ordered Hf0.25Zr1.75O [Cm, monoclinic] was studied in GGA-PBEsol, where its energy of formation equals -1.9 eV per atom. GaSi2P [I-42d, tetragonal] was studied in r²SCAN, where its energy of formation equals -0.1 eV per atom. Within LDA, Ba2ZnAsSb [P21/m, monoclinic] (remark: doubtful: it includes the strain energy of another functional's geometry) is found to have an energy of formation of -0.9 eV per atom. intermetallic Mg5AgZn2 [I4/mcm, tetragonal] was studied in LDA (remark: doubtful: it includes the strain energy of another functional's geometry), where its energy of formation equals -0.1 eV per atom. Within r²SCAN+rVV10, TaSe2 [P-6m2] is found to have an energy of formation of -0.9 eV per atom. Within r²SCAN-L, Y4BSe3 [Cmmm, orthorhombic] is found to have an energy of formation of -1.6 eV per atom. Within r²SCAN, K2MgGeS4 [I-42m, tetragonal] is found to have an energy of formation of -1.2 eV per atom. Within r²SCAN+D3(BJ), intermetallic CaMgPt2Al [I-4m2, tetragonal] (remark: doubtful: it includes the strain energy of another functional's geometry) is found to have an energy of formation of -1.0 eV per atom. TaSiC2 [Cm, monoclinic] was studied in r²SCAN+SOC (remark: doubtful: it includes the strain energy of another functional's geometry), where its energy of formation equals -0.1 eV per atom. Y4CSeS2 [P2/m, monoclinic] was studied in r²SCAN, where its energy of formation equals -1.9 eV per atom. Sr2CuO2ClBr [I4mm] was studied in GGA-PBEsol, where its energy of formation equals -2.1 eV per atom. Within GGA-PBEsol, La2IrPd [Amm2] is found to have an energy of formation of -0.7 eV per atom. UNI [P4/nmm, tetragonal] was studied in r²SCAN+D3(BJ), where its energy of formation equals -1.7 eV per atom. Within WC, lanthanum scandium platinum germanide (LaScPt2Ge2) [P-3m1, trigonal] (remark: doubtful: it includes the strain energy of another functional's geometry) is found to have an energy of formation of -1.1 eV per atom. Within AM05, ordered Cs1.5Na0.5AuAs [Pm, monoclinic] (remark: doubtful: it includes the strain energy of another functional's geometry) is found to have an energy of formation of -0.5 eV per atom. Within GGA-PBEsol, MnC4N6 (manganese(II) dicyanamide) [P42/mnm, tetragonal] (remark: not the ground state) is found to have an energy of formation of 0.3 eV per atom. Within PET-OMat-S (machine-learned potential), intermetallic Ca2Y4Ag3 [Amm2, orthorhombic] is found to have an energy of formation of -0.1 eV per atom. Within LDA, intermetallic VMo2 [C2/m, monoclinic] (remark: doubtful: it includes the strain energy of another functional's geometry) is found to have an energy of formation of -0.1 eV per atom. Within N12, ordered In0.625Ga0.375Te0.25Se0.75 [Cm, monoclinic] (remark: doubtful: it includes the strain energy of another functional's geometry) is found to have an energy of formation of -0.4 eV per atom. Within r²SCAN+rVV10, Pb3GeSe4 [Pm, monoclinic] is found to have an energy of formation of -0.4 eV per atom. Within SCAN, ordered YAl0.5Ga0.5O3 [P21/c, monoclinic] (remark: doubtful: it includes the strain energy of another functional's geometry) is found to have an energy of formation of -3.4 eV per atom. Within MACE-MPA-0 (machine-learned potential), intermetallic MnFeCo3Ni3 [C2/m, monoclinic] is found to have an energy of formation of 0.0 eV per atom. Within LDA, zirconium tin selenide (ZrSnSe4) [P2/c, monoclinic] (remark: doubtful: it includes the strain energy of another functional's geometry) is found to have an energy of formation of -0.8 eV per atom. yttrium cobalt silicide (YCo2Si2) [I4/mmm, tetragonal] was studied in GGA-PBEsol, where its energy of formation equals -0.9 eV per atom.